Ca(SH)Br [P63mc, hexagonal] / r²SCAN+rVV10 / calculated density 2.61 g/cc / signed distance to the hull of all other phases (positive above) 29 meV/atom / crystal binding energy relative to isolated atoms 3.79 eV/atom
NiTaS2 [Pnma], no spin / r2SCAN / calculated density 8.01 g/cc / crystal binding energy relative to isolated atoms 5.51 eV/atom / electronic DOS g(EF) 0.624 per eV per atom
orthorhombic mercury oxide / HSE06 / calculated direct band gap 2.88 eV
ZnMoCl4 [C2/m, monoclinic] / r²SCAN+U+rVV10 / maximum atomic magnetic moment μ_max 2.79 μ_B / Js 0.30 T
HfAuGa [F-43m, cubic] / r²SCANh / formation energy per atom -0.60 eV/atom
iron(II) orthogermanate (Fe2GeO4) [Fd-3m, cubic] / a test of r²SCAN+U's magnetic order (no splitting calculated) / HSE06 mean altermagnetic band splitting 0.000 eV
palladium diphosphide (PdP2) [Pnma, orthorhombic] / r2SCAN / formation energy per atom -0.43 eV/atom
Nb2Rh6B [P63mc, hexagonal] / r2SCAN / calculated density 10.90 g/cc / signed distance to the hull of all other phases (positive above) 38 meV/atom / crystal binding energy relative to isolated atoms 6.28 eV/atom / electronic DOS g(EF) 0.67 per eV per atom